Computed values

compound	symmetry	functional	heat of formation [eV/atom]
Al3Ba2In4Mg	P-4m2	r2SCAN	-0.40
BiCu2KS3	P-1	r2SCAN	-0.59
Co(H2PO2)Cl·H2O	Pbca	r2SCAN+U+rVV10	-1.16
CdF6Rb3	P21/c	r2SCAN	-2.52